First-principles data

Formula, Symmetry, Case, Theory, Result, observed
24R-SiC, R3m, "(0001) biaxial strain, ε = +1.2%", GGA-PBE, unit cell dimension a 3.132 Å; c 60.59 Å; density ρ 3.104 g cm⁻³; mean nearest-neighbour distance 1.901 Å; shortest Si–X distance (X in the first shell) 1.899 Å; longest Si bond length in the first coordination shell 1.914 Å, "unstrained SiC (27R, R3m): a = 3.08, c = 68 Å; unstrained SiC (α (mainly 6H), P63mc): density = 3216 kg/m³ (ceramic, hot-pressed, Al-based sintering aid)"
Co4Fe3, R-3m, uniaxial [11-20] strain of +2.4%, LDA, density of states within about 0.2 eV of the Fermi energy 1.624 states/eV per atom; energy relative to the unstrained structure 8.743 meV/atom; stress along the uniaxial loading direction (positive for tension) 11.77 GPa, -
Au, Fm-3m, -, LDA, B0 194 GPa, bulk modulus = 167 GPa
PdMgTe4, P2_1/c, in the MgNiTe4 lattice, GGA-PBEsol, calculated band gap Eg 0.00 eV, -
Ti3HfSi4, Pmmm, "(001) biaxial strain, ε = +3%", r²SCAN, cell volume per atom 15.7 Å³/atom, -
Sn3PbO4, Cm, at 1 GPa, LDA, hole effective mass (harmonic mean over directions) 0.909 m_e, -
B2NP, P-3m1, -, r²SCAN, density of states within about 0.2 eV of the Fermi energy 0.268 states/eV per atom; Fermi-surface average of vF 10.26 10⁵ m/s, -
Ga3PAsSb, P3m1, "(0001) biaxial strain, ε = -1.5%", GGA-PBEsol, unit cell dimension a 3.997 Å; c 10.04 Å; density ρ 5.224 g cm⁻³; mean nearest-neighbour distance 2.424 Å; shortest Ga–X distance (X in the first shell) 2.361 Å; longest Ga bond length in the first coordination shell 2.639 Å, -